DFT results

[r2SCAN ΔSCF on r2SCAN+rVV10 geometries] bare Rh(111), surface Rh atom (bonded to 9 Rh, and to O of the adsorbate; 0.1 Å above the adsorbate-free surface's top heavy atom) beside reacted AlMe2(OiPr) (split into C4H10AlO (on Rh) and CH3 (on Rh)), coverage 1.01 per nm² (remark: its lab check passed, but had no case like this; other products may be lower): Rh 3d5/2 BE (vs. E_F, one-point calibration to experiment) = 307.08 eV, rhodium 3d5/2 core-electron binding energy shift (ΔCEBE) from the same level in the substrate = -0.14 eV, Rh 3d5/2 core-level shift excluding final-state screening, relative to the same line of the substrate = -0.21 eV, screening component of the substrate-referenced rhodium 3d5/2 binding-energy shift = 0.07 eV